DFT results

Calculations on Zr3ScCo8Al4 (Pm-3m) with r2SCAN meta-GGA yield a net magnetization of 0.3 μ_B/atom.
With HSE06 hybrid DFT, we obtain for the (001) face of Fe2Pd5 (No. 15) (slab thickness = 10.5 Å) a net magnetization of 1.2 μ_B/atom.
With HSE12s, we obtain for a sheet of MoTlOCl4 (No. 5) (number of layers: 1) a net magnetization of 0.1 μ_B/atom.
Calculations on Fe2NiAs (I-4) with GGA-PBEsol yield a net magnetization of 1.0 μ_B/atom.
With r2SCAN meta-GGA, we obtain for the (010) face of Co3NiCu3 (No. 44) (slab thickness = 7.0 Å) a net magnetization of 0.9 μ_B/atom.
Calculations on Fe2Ni5 (No. 15) with GGA-PBEsol yield a net magnetization of 1.2 μ_B/atom.
With PBEsol+SOC, we obtain for a (111) film of MoO2 (about 8 Å thick) (remark: doubtful) a net magnetization of 0.4 μ_B/atom.
Calculations on a sheet of InSnCrF6 (P3) (2 layers) with MS1 yield a net magnetization of 0.3 μ_B/atom.
With HSE03, we obtain for the (110) face of CuMoO4 (copper(II) molybdate) (No. 63) (slab thickness = 9.6 Å) a net magnetization of 0.2 μ_B/atom.
With HISS, we obtain for HNiOCl (No. 160) a net magnetization of 0.5 μ_B/atom.
Calculations on Co4Pt5Ni (No. 123) with GGA-PBEsol yield a net magnetization of 1.0 μ_B/atom.
Calculations on the (101) face of GdFe2B2 (No. 139) (slab thickness = 6.7 Å) with r2SCAN meta-GGA yield a net magnetization of 2.0 μ_B/atom.